With HSE12s, we obtain for Ag<sub>4</sub>Fe<sub>2</sub>Sn<sub>2</sub>Se<sub>7</sub>S in Pm, No. 6 (at p = 4 GPa) a net moment of 0.00 μB per atom.